crystal & system & theory & remark & log10 of an upper bound on the high-pressure rate constant in s⁻¹ (200 °C) & log10 of an upper bound on the high-pressure rate constant in s⁻¹ (300 °C) & log10 of an upper bound on the high-pressure rate constant in s⁻¹ (400 °C) \\
\hline
gas-phase reaction [AlMe2(vinyl)]2 → 2 AlMe2(vinyl) & - & a collision-limit estimate on PBE0-D3(BJ) & not checked against measurements & 7.0 & 9.3 & 10.9 \\
gas-phase reaction MgCp(NEt2) → MgCp + NEt2 & - & a collision-limit estimate on r2SCAN-D4//PBE0-D3(BJ) & not checked against measurements & -11.3 & -6.1 & -2.4 \\
gas-phase reaction GeF4(NHMe2) → GeF4 + HNMe2 & - & a collision-limit estimate on CCSD(T)//PBE0-D3(BJ) & not checked against measurements & 8.0 & 9.8 & 11.0 \\
gas-phase reaction AuMe3(NH3) → AuMe3 + NH3 & - & a collision-limit estimate on ωB97M-V//PBE0-D3(BJ) & not checked against measurements & 5.3 & 7.4 & 8.9 \\
gas-phase reaction IrCl3 → IrCl2 + Cl & - & a collision-limit estimate on ωB97M(2)//PBE0-D3(BJ) & not checked against measurements; spin-orbit coupling is treated only roughly & -11.9 & -7.2 & -3.9 \\
gas-phase reaction SiCl3(OPh) → SiCl3 + OPh & - & a collision-limit estimate on ωB97M(2)//PBE0-D3(BJ) & not checked against measurements & -26.4 & -18.3 & -12.6 \\
the gas-phase reaction GeMe(NMe2)3 → GeMe(NMe2)2 + NMe2 & - & a collision-limit estimate on ωB97M-V//PBE0-D3(BJ) & not checked against measurements & -13.5 & -7.6 & -3.4 \\
gas-phase reaction Fe(dmp)3 → Fe(dmp)2 + dmp & dmp: 3-dimethylaminopropyl & a collision-limit estimate on ωB97M-V//PBE0-D3(BJ) & not checked against measurements; a ground state's spin is unsure & 7.1 & 9.7 & 11.6 \\
gas-phase reaction Sb(OH)2 → Sb(OH) + OH & - & a collision-limit estimate on PBE0-D3(BJ) & not checked against measurements & -19.2 & -12.9 & -8.5 \\
gas-phase reaction NbCl4(OMe) → NbCl4 + OMe & - & a collision-limit estimate on PBE0-D3(BJ) & not checked against measurements & -14.6 & -8.8 & -4.7 \\
gas-phase reaction AlCl2(NEt2) → AlCl(NEt2) + Cl & - & a collision-limit estimate on r2SCAN-D4//PBE0-D3(BJ) & not checked against measurements & -36.1 & -26.8 & -20.2 \\
gas-phase reaction Ta(iPr)Cl4 → TaCl4 + iPr & - & a collision-limit estimate on PBE0-D3(BJ) & not checked against measurements & -1.3 & 2.3 & 4.8 \\
the gas-phase reaction Ge(tBu)4 → Ge(tBu)3 + tBu & - & a collision-limit estimate on ωB97M(2)//PBE0-D3(BJ) & not checked against measurements & -7.1 & -2.0 & 1.5 \\
gas-phase reaction Fe(mmp)2 → Fe(mmp) + mmp & mmp: 1-methoxy-2-methyl-2-propoxo & a collision-limit estimate on PBE0-D3(BJ) & not checked against measurements & -25.9 & -17.7 & -12.0 \\
gas-phase reaction SnMe3(NEt2) → SnMe3 + NEt2 & - & a collision-limit estimate on r2SCAN-D4//PBE0-D3(BJ) & not checked against measurements & -6.2 & -1.7 & 1.4 \\
gas-phase reaction MoCl4(NCMe)2 → MoCl3(NCMe)2 + Cl & NCMe: acetonitrile & a collision-limit estimate on ωB97M(2)//PBE0-D3(BJ) & not checked against measurements; a ground state's spin is unsure & -14.3 & -8.9 & -5.1 \\